Simulation summary

CoF2 [Pa-3], neutral Co vacancy, 24-atom cell | r2SCAN (remark: not the ground state) | spin polarisation of the electronic states near the Fermi level: -99.78 % | cell spin magnetic moment: 23 μB | largest atomic spin magnetic moment: 2.953 μB
PtAu2 [I4/mmm], Fe substituting for Pt, 1 in 9 | PBEsol | spin polarisation of the electronic states near the Fermi level: -20.92 % | largest atomic spin magnetic moment: 3.321 μB
Fe2Ga2S5, indium at the iron position (In_Fe) in a sheet, substituted fraction x = 1/8 | LDA (remark: not the ground state) | spin polarisation of the electronic states near the Fermi level: -55.85 % | cell spin magnetic moment: 24.69 μB | largest atomic spin magnetic moment: 3.103 μB
Fe3CoP4 [Pm], Mn substituting for Co, 1 in 4 | PBEsol (remark: doubtful: the average over energy may be far from the value at the Fermi level itself, and can even change the other way) | spin polarisation of the electronic states near the Fermi level: -30.26 %